Task: estimate the DFT-r2SCAN result for Li2PtH2 [I4/mmm, No. 139].
Answer: magnetic moment 0.00 μB per atom

Q: What does r²SCAN+U give for FeCrF6 [P312]?
A: The largest atomic moment is 4.10 μB, the magnetisation is 0.26 T and the lead of parallel spins over the best other order is -33.3 meV per magnetic atom.

Q: What does r²SCAN+rVV10 give for KMgHF2 [P-3m1, No. 164]?
A: The density is 2.73 g/cm³, the energy above competing phases is 9 meV/atom and the cohesive energy is 3.90 eV/atom.

Task: estimate the DFT-r2SCAN result for a (100)-oriented surface of ScGa2RhO6 [Cm, No. 8].
Answer: surface energy 0.92 J/m²

Q: What does DFT-r2SCAN give for TiGeTe [P4/nmm, No. 129]?
A: The calculated band gap is 0.00 eV.

Task: estimate the DFT-r2SCAN result for Nb2Ni3RhZn2 [Pn-3m].
Answer: calculated band gap 0.00 eV

Task: estimate the r²SCAN+U result for CsCuO2 [R-3, No. 148].
Answer: density 4.84 g/cm³ and energy above competing phases 247 meV/atom

Q: What does Meep, on r²SCAN give for Sc2Hf3Si3C [P6_3/mcm, No. 193]?
A: The wire-grid extinction ratio at 365 nm is 28.8 dB and the wire-grid transmittance at 365 nm is 66 %.

Task: estimate the HSEsol result for Hf3Ni3Sb4 [I-43d].
Answer: formation energy -0.76 eV per atom

Task: estimate the DFT-r2SCAN result for Sc4Pt4Sb3Te [P-43m, No. 215].
Answer: density 9.29 g/cm³, energy above competing phases 100 meV/atom, cohesive energy 5.27 eV/atom and states at Fermi level 0.52 per eV per atom

Task: estimate the r²SCAN+rVV10 result for MgAl2Te4 [I-42m, No. 121].
Answer: shear modulus 17 GPa and Young's modulus 43 GPa

Q: What does DFT-r2SCAN give for PaHf [P4/mmm]?
A: The shear modulus is 49 GPa and the Young's modulus is 125 GPa.

Q: What does DFT-r2SCAN give for Y2Fe3Co [R-3m, No. 166]?
A: The shear modulus is 59 GPa and the Young's modulus is 149 GPa.

Task: estimate the DFT-r2SCAN result for ScSnS3 [P3_112, No. 151].
Answer: volume 24.3 Å³ per atom

Task: estimate the DFT-r2SCAN result for Nb3Se2 [I4/mmm, No. 139].
Answer: London penetration depth without defects in r2SCAN, with any correction for spin-orbit coupling 57 nm, coherence length without defects in r2SCAN, with any correction for spin-orbit coupling 1806 nm, product of λ and the phonons' mean square energy in r2SCAN, with any correction for spin-orbit coupling 156 meV² and logarithmic mean energy of the phonons that couple in r2SCAN, with any correction for spin-orbit coupling 17.3 meV

Task: estimate the r²SCAN+rVV10 result for Ba2AuP [Cmcm, No. 63].
Answer: volume 30.1 Å³ per atom

Q: What does r²SCAN+rVV10 give for CuAlGeSiN4 [Pc, No. 7]?
A: The shear modulus is 117 GPa and the Young's modulus is 297 GPa.

Task: estimate the DFT-r2SCAN result for YAuC [C2/m, No. 12].
Answer: volume 19.0 Å³ per atom

Task: estimate the HSE06, of the electrons alone, at long wavelengths result for LiCdTiNbO6 [Pc, No. 7].
Answer: birefringence 0.132 and refractive index 2.229

Task: estimate the DFT-HSE06 result for InSbS3 [R3m, No. 160].
Answer: calculated least direct gap 1.37 eV

Task: estimate the DFT-r2SCAN result for HfWCo2Si2 [P-4m2, No. 115].
Answer: volume 14.7 Å³ per atom

Q: What does DFT-r2SCAN give for a (111)-oriented surface of ErBO3 [P-1, No. 2]?
A: The surface energy is 1.07 J/m².

Q: What does r²SCANh give for GaTa3N6 [Cmc2_1, No. 36]?
A: The calculated band gap is 1.91 eV.

Q: What does DFT-r2SCAN give for a (100)-oriented surface of Na3Li8Er3O10 [C2/c, No. 15]?
A: The surface energy is 0.70 J/m².

Q: What does DFT-HSE06 give for Mg2Sc3SbS8 [R-3m, No. 166]?
A: The formation energy is -1.64 eV per atom.

Q: What does DFT-PBEsol give for Pt4ZnSi3 [R3, No. 146]?
A: The formation energy is -0.56 eV per atom.

Task: estimate the DFT-r2SCAN result for Mg3TiNi8Ga3Ge [Pm-3m, No. 221].
Answer: formation energy -0.36 eV per atom

Q: What does G0W0 from r²SCAN, with spin-orbit coupling where it matters, at 300 K give for HfNiGe [F-43m, No. 216]?
A: The density-of-states mass of the electrons by G0W0 is 2.49 mₑ.

Task: estimate the DFT-r2SCAN result for Be2InGa3Sn2As8 [P-4, No. 81].
Answer: density 5.28 g/cm³

Q: What does optB86b-vdW give for Y4As3 [R-3m, No. 166]?
A: The volume is 26.3 Å³ per atom.

Task: estimate the the Bethe-Salpeter equation (on r²SCAN's bands) result for SiO(SeO3) [Pnma, No. 62] (gap: G0W0).
Answer: binding energy of the lowest singlet exciton by the Bethe-Salpeter equation 2.187 eV, height of the first bright exciton above the lowest singlet 81 meV, separation of the lowest singlet from the first that isn't dark 81 meV, total oscillator strength of the first bright exciton 0.76 per nm³, best-polarised oscillator strength of the first bright exciton 2.3 per nm³ and height of the lowest singlet exciton above the lowest triplet 774.4 meV

Q: What does r²SCAN+rVV10 give for a (201)-oriented surface of CsZnInAs2 [C2/m, No. 12]?
A: The surface energy is 0.45 J/m².